Calculated properties

According to PBEsol at r²SCAN's lattice, a Li-on-Be substitution neighboring interstitial H in α-beryllium oxide (charge 0, Cs symmetry) has a bond length H-O (at the defect) of 0.993 Å, a distance H···O (to the nearest acceptor that the defect's H faces) of 1.836 Å and a bond length Li-H (at the defect) of 1.678 Å.
At the DFT (r2SCAN) level, an O atom (bonded to 3 In and 1 Zn; 3.70 Å from the defect) at interstitial H (charge -1; as a hydroxyl; nearest metals In at 2.4 Å, In at 2.5 Å, In at 2.6 Å, Zn at 2.6 Å and In at 2.9 Å) in amorphous indium zinc oxide with an atomic In:Zn ratio of 2:1 (remark: such values missed their lab check; a learned potential made the glass; the structure isn't a minimum in HSE06; it may ionize in a larger cell; metals trap two of the electrons, and in HSE06 such forms are almost never as stable as charge +1; includes a lasting rearrangement of the glass; the sign means little, as η is near 1) shows a quadrupole coupling C_Q of ¹⁷O of 2.14 MHz and a field-gradient asymmetry η of 0.97.
At the optB88-vdW//rev-vdW-DF2 level, Al(CH3)2Cl* dissociation to Al(CH3)2* and Cl* on the Al/Co-terminated CoAl(110) surface at a preadsorbed CH3 coverage of 6.6 nm⁻² (0.91 nm² cell) (remark: the same calculation in rev-vdW-DF2 missed its lab check on clean surfaces' barriers; the layer rearranges into a higher form than its reference, and a lower one may exist; an adsorbed state may be short-lived; the barrier may be too high, as the path starts above the reactants' lowest state; the saddle has no imaginary mode on a rigid slab) shows an activation barrier from the adsorbed reactant of 0.73 eV and a reverse activation barrier from the separately adsorbed products of 0.68 eV.
At the ωB97M-V/SMD//B3LYP-D4 level, the first transition state in the aqueous cleavage of the Si-Cl bond of Si(SiH3)3-Cl (a cluster model of silicon after a halogen's etch) by HF2⁻ (1 further explicit water, etchant at 1 mol/L, associative path; at this point: Si-F forms) shows a Si-Cl Wiberg bond order (bond to the leaving group) of 0.65, an intrinsic atomic orbital charge on the central Si of 0.28 e, an intrinsic atomic orbital charge on the leaving Cl of -0.50 e and a Si-F Wiberg bond order (forming bond) of 0.15.